1. stack of α-In2Se3 (fourfold side down), α-In2Se3 (fourfold side down) and α-In2Se3 (fourfold side up) (bottom to top) in AbBcA BaAcB AcBbA stacking, bottom-up stacking notation, uppercase anions: r2SCAN+rVV10 (remark: not checked against measurements; rough, as the gap is nearly or fully closed) E_VBM − E_vac(top) at 0.30 of the way from Γ to M -5.277 eV, share of the VBM partial charge density in layer 1 from the bottom 0.00 %, share of the VBM partial charge density in layer 2 from the bottom 63 %, share of the VBM partial charge density in layer 3 from the bottom 37 %, EC(Γ) − E_vac,top -5.211 eV, share of the CBM partial charge density in layer 1 from the bottom 90 %
2. 4H-SiC, complex of a vacant Si site and a N substitutional on C, 4H polytype, charge -1, spin 1, on the hexagonal site of C and the quasi-cubic site of Si, about Cs symmetry, nucleus: Si with 4 C at 1.82 to 1.92 Å, 3.67 Å from the atom with the most spin: HSE06 N↑ − N↓ in the atom's Voronoi cell 0.002 electrons, s-projected spin magnetization within the atom's PAW sphere -0.003 electrons, p-orbital spin population in the atom's PAW sphere -0.005 electrons, Nd↑ − Nd↓ in the atom's PAW sphere 0.006 electrons